According to r2SCAN+rVV10, the (201) face of AgMgCa [Pnma, no. 62] has a surface energy of 0.89 J/m2.
At the r2SCAN+U+rVV10 level, the (10-10) face of Na3MoCl6 (sodium hexachloromolybdate(III)) [P-31c, no. 163] shows a surface energy of 0.26 J/m2.
According to r²SCAN, the (310) face of A15 Nb3Sb has a surface energy of 2.18 J/m2.
At the r²SCAN level, the (10-14) face of Al3GaEr2 [R-3m, no. 166] shows a surface energy of 1.41 J/m2.
At the r²SCAN level, the (31-1) face of Zn16Si16CSb31 [C2, no. 5] shows a surface energy of 0.66 J/m2.
According to r²SCAN, the (110) face of Ir5Sc2GeB2 [P4/mbm, no. 127] (alternate slab termination) has a surface energy of 2.21 J/m2.
At the r²SCAN level, the (11-1) face of AlAgTeS [Cc, no. 9] shows a surface energy of 0.41 J/m2.
At the r2SCAN+rVV10 level, the (100) face of GaY3O [Pnma, no. 62] shows a surface energy of 1.26 J/m2.
At the r²SCAN level, the (100) surface of Ni3Te2 [P21/m] (no spin) shows a surface energy of 0.29 J/m2.
According to r²SCAN, the (102) face of Pt2ThGe2 [P4/nmm, no. 129] has a surface energy of 1.25 J/m2.
At the r²SCAN level, the (100) surface of Cs2CaTe2 [Ibam] shows a surface energy of 0.22 J/m2.
At the r²SCAN level, the (101) face of Cu7LiP8N16 [I-4, no. 82] (remark: may be polar) shows a surface energy of 1.74 J/m2.
At the r2SCAN+U level, the (010) face of Ta16Ni7PbO48 [P-1, no. 2] shows a surface energy of 1.24 J/m2.
At the r²SCAN level, the (102) face of AlGaCu2Se4 [I-4, no. 82] shows a surface energy of 0.51 J/m2.
At the r²SCAN level, the (013) face of NiCoZr [Imma, no. 74] shows a surface energy of 2.23 J/m2.
According to r²SCAN, the (10-13) surface of La2In [P-6m2] has a surface energy of 0.86 J/m2.